Fe3Co2Al (P4/mmm) by GGA-PBE (remark: doubtful: it includes the strain energy of another functional's geometry) → formation energy -0.10 eV per atom
PdPtSe₂S₂ (No. 2) by MACE-MPA-0 (machine-learned potential) (remark: doubtful: it relaxed to a cell whose proportions differ from the given one's by over 8%) → formation energy -0.28 eV per atom
MgCo₂S₄ (No. 227) by PET-OMat-S (machine-learned potential) → formation energy -0.64 eV per atom
ordered AlP₀.₅As₀.₅ (No. 156) by GGA-PBE → formation energy -0.55 eV per atom
Hf₃S₂Se₂Te₂ (No. 12), ultrathin sheet, 1-layer by PBE+D3(BJ) → formation energy -1.17 eV per atom
α-CsSnI₃ (No. 221) by r²SCAN → formation energy -1.18 eV per atom
wurtzite Si₀.₅Ge₀.₅ (No. 186) by MACE-MPA-0 (machine-learned potential) → formation energy 0.03 eV per atom
SnSi7GeC7 (R3m) by MACE-MPA-0 (machine-learned potential) → formation energy 0.18 eV per atom